First-principles data

[DFT (r2SCAN)] tetragonal barium niobium oxide (Ba2Nb2O5) [I4/mmm]: ρ_calc = 6.54 g cm⁻³, energy relative to competing phases = 60 meV atom⁻¹, atomisation energy per atom = 6.31 eV per atom, Fermi-level density of states = 0.29 per eV per atom